Crystal & Symmetry & Functional & Crystal density [g/cm^3] & Decomposition energy ΔE$_d$ (compound minus competing phases) [meV/atom] & Cohesive energy [eV atom⁻¹] & DOS(E$_F$) [per eV per atom] \\
\hline
Zr$_3$PtC & Cmcm, #63 & r2SCAN+rVV10 & 9.10 & -14 & 7.30 & 0.51 \\